Bi3SbO7 (P-1), carriers: electrons by HSE06 → electron mass in HSE06 without spin-orbit coupling, in the lightest direction 0.54 mₑ, electron mass in HSE06 without spin-orbit coupling, in the heaviest direction 1.50 mₑ, assured density-of-states mass of the electrons in HSE06 without spin-orbit coupling 1.33 mₑ, complexity factor of the electrons in HSE06 without spin-orbit coupling 2.1, assured complexity factor of the electrons in HSE06 without spin-orbit coupling 2.1, least vertical distance from the electrons' band to the next, near its edge, in HSE06 without spin-orbit coupling 0.37 eV